According to DFT (r2SCAN), O at the Σ5 (310)/[001] symmetric tilt GB in body-centred cubic Mo (substituting for Mo 0.8 Å from the boundary plane, one solute atom per 0.78 nm²) (remark: this method missed its lab check; the solute relaxes over 1 Å off that site) has a ΔE<sub>seg</sub> from a bulk Mo interstitial site (negative = attractive) of -1.29 eV.
At the RPBE level, O at the Mo(110)/TaN(0001) coincidence interface with Ta-terminated WC-type TaN (one solute atom per 1.05 nm², matched at 15:14 surface cells, rotated by 0.4°, TaN strained by 1.4% and -0.7%) (remark: not checked against measurements; an idealized interface, with no sites tried inside the TaN) shows a minimum segregation energy over all sites, relative to an interstitial site in bulk Mo (negative if bound) of -2.29 eV.
At the RPBE level, H at the coincidence interface of Mo(001) with TiN(001) (one solute atom per 0.79 nm², matched at 8:9 surface cells, rotated by 45°, TiN strained by -0.7% and -0.7%) (remark: not checked against measurements; an idealized interface, with no sites tried inside the TiN) shows a minimum segregation energy over all sites, relative to an interstitial site in bulk Mo (negative if bound) of -0.69 eV.